| Crystal | Space group | Method | Remark | Energy relative to the composition-weighted average of BaNaSeF and BaNaSF in their P4/nmm forms [meV atom⁻¹] |
|---|---|---|---|---|
| Ba4Na4SeS3F4 | I4mm | vdW-DF2 | doubtful: it includes the strain energy of another functional's geometry | 2.553 |